Computed values

Crystal & Space group & experimental value & Functional & Computed minimum direct energy gap [eV] \\
\hline
strontium titanate & #74 & SrTiO3 (cubic perovskite, Pm-3m): smallest direct gap = 3.75 eV (Γ-Γ) & RPBE & 1.794 \\
wurtzite gallium nitride & #186 & band gap = 3.4 eV (wurtzite, at Γ) & GW (G₀W₀@LDA) & 3.246 \\